First-principles data

Crystal & Symmetry & System & Method & Remark & Result \\
\hline
F-atom loss on electron ionization of gaseous RuFCl2 (products: RuCl2⁺ + F + 2 e⁻) & - & - & ωB97M-V//ωB97X-D3(BJ) & not checked against measurements & thermochemical threshold energy at 0 K 13.03 eV \\
α-Al2O3 (0001) (hydroxylated, bridging OH: 15.3 nm⁻²) & - & surface O atom (bonded to H and 2 Al, and to Zr of the adsorbate; donating 2 H bonds to O; level with the adsorbate-free surface's top heavy atom; one of 3 alike) beside intact adsorbed ZrI4, coverage = 0.73/nm2 & HSE06 ΔSCF on r2SCAN+rVV10 geometries & its lab check passed, but had no case like this & core-level O 1s binding energy (from the vacuum level of the adsorbate-free surface, calibrated to one measured line) 536.02 eV; core-level O 1s binding-energy shift (relative to the substrate's own line) 1.86 eV \\
bare TiN(100) & - & C atom (bonded to H and 2 C, and to Ti of the surface; one of 2 alike) of intact adsorbed benzaldehyde, coverage 0.86 per nm² & PBEsol ΔSCF on r2SCAN+rVV10 geometries & not checked against measurements & core-level C 1s binding-energy shift (relative to C bonded to H and 2 C in gaseous benzaldehyde, 1.39 and 1.39 Å from its heavy neighbours, after adding the adsorbate-free surface's work function) -3.75 eV \\
XeF2 on free-standing single-layer h-BN & - & adsorbed as the whole molecule, 0.74 per square nanometre & r2SCAN+rVV10 & at best metastable, as a reacted form is lower in r2SCAN+rVV10 & net Bader charge on the adsorbate -0.01 e; vacuum level shift on adsorption 0.01 eV \\
one Pt-for-Si substitution 3.1 Å deep in PtSi(011) with Si termination & - & indices refer to a cell with b < a < c & rev-vdW-DF2 & this method missed its lab check on pure metals & substitution energy (Pt taken from solid Pt, Si returned to solid Si) 1.32 eV; segregation energy (from the like site 5.1 Å deep, negative if this site is favored) 0.16 eV \\
Si-I & - & (Te_{Si}–Vac_{Si}) defect complex, charge -1, spin 1/2, about Cs symmetry, nucleus: Si with 4 Si at 2.36 to 2.37 Å, 6.15 Å from the atom with the most spin, mean of 2 alike & r2SCAN on HSE06 geometries & - & net spin on the atom (in its Voronoi cell) 0.014 electrons \\
gas-phase reaction [ZrI4]2 → 2 ZrI4 & - & - & PBE0-D3(BJ) & not checked against measurements & dissociation enthalpy at 298 K 49.1 kJ/mol; reaction entropy at 298 K and 1 bar 162 J/(mol K) \\
amorphous In-Ga-Zn oxide (In:Ga:Zn = 2:2:1) & - & O atom (bonded to 2 Ga and 1 Zn; 3.91 Å from the defect) at interstitial H (charge +1; as a hydroxyl; nearest metals Zn at 2.3 Å, In at 2.5 Å, Zn at 2.6 Å, In at 2.6 Å and In at 2.8 Å) & r²SCAN & such values missed their lab check; a learned potential made the glass & quadrupole coupling C_Q of ¹⁷O 6.19 MHz; field-gradient asymmetry η 0.63 \\
a-InGaZnO (In:Ga:Zn = 3:1:1) & - & In atom (bonded to 6 O at 2.11 to 2.35 Å), undefected host, quenched structure no. 3 & LAK on r2SCAN geometries & such values missed their lab check, which had only other elements; a learned potential made the glass & quadrupole coupling C_Q of ¹¹⁵In 166 MHz \\
gaseous TaFCl3 & - & name: trichlorofluorotantalum & binary-encounter-Bethe (BEB) theory on Hartree-Fock orbitals with an ωB97M-V threshold & not checked against measurements; Hartree-Fock's electronic state may differ from DFT's & total electron-impact ionization cross section at 70 eV 13.3 Å²; total electron-impact ionization cross section at 100 eV 13.1 Å²; total electron-impact ionization cross section at 200 eV 10.6 Å²; total electron-impact ionization cross section at 500 eV 6.28 Å²; total electron-impact ionization cross section at 1000 eV 3.83 Å² \\
wz-Al0.75Sc0.25N with a cation-site La concentration of 12.5% & - & 0 GPa, Al30Sc12La6N48 quasirandom supercell, single configuration & r²SCAN & - & static permittivity perpendicular to c (at fixed strain) 11.82; static permittivity along c (at fixed strain) 15.70 \\
hydrogenated amorphous silicon carbide (SiC:H) with 42% H (modelled as Si40C44H60) & - & reaction Si-CH3 + H2 → Si-H + CH4 of one molecule with one Si-CH3 bond, at one 1.88 Å bond picked as typical, with the attacked Si bonded to 4 C, and the leaving C to 3 H and 1 Si at angles of 106°, 108° and 120° to the bond & r2SCAN+rVV10 & the glass is a bond-switching model; other bonds change too & zero-point correction to the transition-state energy (relative to the free gas and the empty glass) 0.11 eV \\
the gas-phase dissociative ionization e⁻ + HfF2 → HfF + F⁺ + 2 e⁻ & - & - & PBE0-D3(BJ)//ωB97X-D3(BJ) & not checked against measurements; the spin-orbit correction may lower a closed shell slightly too much & thermochemical threshold energy at 0 K 24.01 eV \\
clean GaAs (110) & - & reaction Al (adatom) + Ga (top layer) → Al (top layer) + Ga (adatom) (an adatom's exchange into the top layer), 1.35 nm² surface cell & transition-state theory on rev-vdW-DF2//r2SCAN+rVV10 & not checked against measurements & log10 of the rate constant of crossing the barrier in s⁻¹ (400 °C) 7.2; log10 of the rate constant of crossing the barrier in s⁻¹ (550 °C) 8.3; log10 of the rate constant of crossing the barrier in s⁻¹ (700 °C) 9.0 \\
zircon-type HfSiO4 & - & Sn_{Hf} defect, lowest-energy structure taken separately for each charge & HSEsol & not checked against measurements & transition level above valence band (+1/0) 0.01 eV; pressure coefficient of the transition level's height above the valence band (+1/0) -7 meV/GPa; pressure coefficient of the transition level's depth below the conduction band (+1/0) 29 meV/GPa \\
amorphous SiO2 network averaging 1/6 OH group per Si atom (model stoichiometry Si36O75H6) & - & reaction Si-O + H2O → Si-OH + H-O of one molecule with one Si-O bond, breaking one 1.63 Å bond, chosen for its low saddle-point energy, between an attacked Si with 4 O ligands and a leaving O linking 2 Si at an angle of 138° & PBE0-D3(BJ) on r2SCAN+rVV10 geometries & the same calculation in r2SCAN+rVV10 missed its lab check on reaction energies; the glass is a bond-switching model & reaction energy (from the free gas and the empty glass, negative if favourable) -0.27 eV \\
COH adsorbate on a Si/Ti-terminated (131) slab of C54-type TiSi2 (bulk axes a < b < c) & - & - & r2SCAN+rVV10//rev-vdW-DF2 & the same calculation in rev-vdW-DF2 missed its lab check & formation energy (against CH4(g), H2O(g) and H2(g)) 1.70 eV \\
wz-Al0.83Sc0.17N with a cation-site Ga concentration of 8.33% & - & 0 GPa, Al36Sc8Ga4N48 quasirandom supercell, single configuration & PBEsol & - & longitudinal sound speed along c at open circuit 9.24 km/s \\
amorphous InGaZnO4 with 6.9 OH per nm² & - & reaction [C4H9S]* + Ru(tmm)(CO)3 → [C4H9S]Ru(tmm)(CO)2* + CO (Ru(tmm)(CO)3 = tricarbonyl(trimethylenemethane)ruthenium) at a full inhibitor layer of butanethiol (bound by BuSH + OH* → C4H9S* + H2O; 5.2 per nm²), less one molecule per cell,, 1.16 nm² cell & r2SCAN+rVV10 & an unconfirmed saddle; one patch of a glass that a learned potential made; the slab has a lower form & reacting Ru-S distance at the transition state 3.16 Å; reacting Ru-C distance at the transition state 3.15 Å \\
beta-Ga2O3 & - & (H_{i}–H_{i}) defect complex, charge 0, Cs symmetry, local vibrational mode: the 2nd highest of 4, mainly a rattling of the whole H2 molecule & r²SCAN & the structure may be metastable in r2SCAN & harmonic wavenumber 1142 cm-1; harmonic wavenumber (D in place of H at both of the defect's H) 834 cm-1 \\
germanium adatom on ruthenium (0001) & - & - & transition-state theory on r2SCAN+rVV10 & this method missed its lab check on barriers & rate per path of hopping in the easiest direction (25 °C) 1.4e+08 s⁻¹; rate per path of hopping in the easiest direction (100 °C) 1e+09 s⁻¹; rate per path of hopping in the easiest direction (250 °C) 1e+10 s⁻¹; rate per path of hopping in the easiest direction (400 °C) 3.6e+10 s⁻¹ \\
OH-terminated amorphous HfO2 (6.7 OH nm⁻²) & - & reaction TiCl4 → TiCl3* + Cl*, 1.19 nm² supercell & rev-vdW-DF2//r2SCAN+rVV10 & not checked against measurements; one patch of a glass that a learned potential made; other bonds change too & reaction energy (from the separated reactants to the adsorbed products) -1.33 eV \\
BP & F-43m & extrinsic Frank partial, (111) stacking fault bounded by 1/3⟨111⟩ partials running along ⟨110⟩, minimum-energy core found, arrayed dipoles with a core-to-core spacing of 16 Å & dielectric-dependent r2SCAN hybrid on r2SCAN geometries & not checked against measurements; the cell has little or no gap, so it may not be converged & line energy (core, elastic and stacking fault parts, mean of the B and P cores) 2.290 eV/Å \\
low quartz (SiO2) & - & (B_{Si}–H_{i}) defect complex, charge 0, C1 symmetry, local vibrational mode: the 6th highest of 7, in a phonon gap & r²SCAN & its lab check passed, but had no case like this & harmonic wavenumber 922 cm-1; harmonic wavenumber (¹⁰B in place of ¹¹B at the defect's B) 925 cm-1 \\
polar orthorhombic (Pca21) Hf0.5Zr0.5O2 with Mg on 3.12% of the cation sites and compensating vacancies on 1.56% of the O sites & - & (111) film at +1% biaxial strain, one quasi-random Zr16Hf15MgO63 cell, single domain, axis 1 the long one and 3 along the polarization as counted from fluorite & PBEsol & not checked against measurements & elastic constant C11 324 GPa; elastic constant C22 366 GPa; elastic constant C33 368 GPa; elastic constant C23 119 GPa; elastic constant C13 97 GPa; elastic constant C12 122 GPa \\
a Si dangling bond (backed by three O) near the interface of SiO2 on Si0.75Ge0.25(110) strained to Si & - & 4.3 Å into the amorphous SiO2 from interface 2 & HSE06 & one site in one model & net spin moment (charge state 0) 1 μB; length of the Si atom's shortest bond, to O (charge state 0) 1.603 Å; intrinsic atomic orbital (IAO) charge of the Si atom (charge state 0) 1.41 e; largest Hirshfeld spin of one atom, on Si (charge state 0) 0.69 μB \\
alpha-BeO & - & (H_{i}–H_{i}) defect complex, lowest-energy structure taken separately for each charge & HSE06 & the pair may not be bound; not checked against measurements & lowest principal value of the elastic dipole (positive if it expands the crystal) (charge +2, Fermi level at the valence band top) 6.0 eV; middle principal value of the elastic dipole (positive if it expands the crystal) (charge +2, Fermi level at the valence band top) 8.0 eV; highest principal value of the elastic dipole (positive if it expands the crystal) (charge +2, Fermi level at the valence band top) 23.8 eV \\
Al & Fm-3m & substitutional-interstitial Ru-N pair (Ru on the Al site), 108 atoms in the defect-free supercell & r²SCAN & - & Ru-N distance (in the most stable configuration found) 4.29 Å \\
Al-substituted polar orthorhombic Hf0.5Zr0.5O2 with Al on 6.25% of cation sites and 1.56% of the O sites vacant to compensate it & - & (001) epitaxial film, -1% biaxial strain, alloy modeled by one Hf15Zr15Al2O63 SQS, polarization reversal of 32 formula units along the lowest path found without constraints & HSE06 on r2SCAN+rVV10 geometries & not checked against measurements & switching barrier 27.6 meV per formula unit \\
Nb_Ta in a-Ta2N & - & site-averaged & r²SCAN & a learned potential made the glass & Bader charge of Nb 1.12 e; Bader volume of Nb 14.2 Å³; magnetic moment of Nb 0.0 μB; distance from Nb to its nearest atom 2.10 Å \\
an N vacancy near the interface of Si3N4 on the polar faces of Al0.25Ga0.75N & - & 3.4 Å into the amorphous Si3N4 from interface 1, the metal face, (0001), of Al0.25Ga0.75N against Si3N4, at a site bonded to 3 Si & HSE06 & one site in one model; includes a wider rearrangement of the stack; this method missed its lab check & vertical level above valence band of Al0.25Ga0.75N (charge 0 to -1) 3.87 eV; relaxation energy after the vertical transition (charge 0 to -1) 0.90 eV; vertical level above valence band of Al0.25Ga0.75N (charge -1 to 0) 2.08 eV; relaxation energy after the vertical transition (charge -1 to 0) 0.89 eV; mass-weighted displacement ΔQ between the charge states (0/-1) 2.2 amu^½ Å \\
GaN & P63mc & substitutional Si on the Ga site at a perfect basal ⟨a⟩ screw dislocation, Burgers vector 1/3⟨11-20⟩, line along ⟨11-20⟩, core structure: shuffle set, in the middle of a six-membered ring, one defect per 12.7 Å of line & r²SCAN & - & distance from Si to its nearest atom (in the bulk, charge +1) 1.78 Å; Löwdin charge of Si (in the bulk, charge +1) 1.46 e \\